{"formula": "V4GeC2Sb", "sg": "P-6m2", "xc": "r2SCAN with spin–orbit coupling", "MCA constant [MJ/m³]": 0.11, "E_MAE [meV per magnetic atom]": 0.036}
{"formula": "CoNi5", "sg": "Cmmm", "xc": "r2SCAN with spin–orbit coupling", "MCA constant [MJ/m³]": 0.23, "E_MAE [meV per magnetic atom]": 0.015, "anisotropy field [T]": 0.54, "magnetic hardness parameter κ": 0.51, "theoretical maximum energy product [kJ/m³]": 219}
{"formula": "Al9Mn2Ba", "sg": "P6/mmm", "xc": "r2SCAN with spin–orbit coupling", "MCA constant [MJ/m³]": 0.020, "E_MAE [meV per magnetic atom]": 0.014}
{"formula": "Rh2Ni3Fe3", "sg": "Pmmm", "xc": "r2SCAN with spin–orbit coupling", "MCA constant [MJ/m³]": 0.42, "E_MAE [meV per magnetic atom]": 0.042, "anisotropy field [T]": 0.67, "magnetic hardness parameter κ": 0.46, "theoretical maximum energy product [kJ/m³]": 479}
{"formula": "CoVTa", "sg": "Imma", "xc": "r2SCAN with spin–orbit coupling", "MCA constant [MJ/m³]": 2.52, "E_MAE [meV per magnetic atom]": 0.65}
{"formula": "Fe3CoB4", "sg": "Pm", "xc": "r2SCAN with spin–orbit coupling", "MCA constant [MJ/m³]": 0.62, "E_MAE [meV per magnetic atom]": 0.082}
{"formula": "Ir3Rh5Co2", "sg": "C2/m", "xc": "r2SCAN with spin–orbit coupling", "MCA constant [MJ/m³]": 1.43, "E_MAE [meV per magnetic atom]": 0.60}
{"formula": "MnH2I2", "sg": "C2/m", "xc": "r2SCAN with spin–orbit coupling", "MCA constant [MJ/m³]": 0.0012, "E_MAE [meV per magnetic atom]": 0.0010}